Computed values

Calculations on a Si dangling bond (backed by two C and one N) with added H near the interface of nitrided SiO2 on 4H-SiC(11-20) (distance 0.7 Å from interface 2 into 4H-SiC) with r²SCAN (remark: one site in one model; shallow levels aren't counted; a lower structure may be missing) yield a stable net charge throughout the forbidden gap of the 4H polytype of SiC of 0.00 e. With r²SCAN, we obtain for an extra F atom at the dangling bond of a C atom bound to three Si atoms in the vicinity of the Al$_{2}$O$_{3}$/4H-SiC(0001) interface (interface 2 (Al$_{2}$O$_{3}$ on the carbon face, (000-1), of 4H-SiC), 1.1 Å into the 4H-SiC) (remark: one site in one model; shallow levels aren't counted; a lower structure may be missing; the passivant also bonds to other atoms) a stable net charge throughout the forbidden gap of the 4H polytype of SiC of 0.00 e.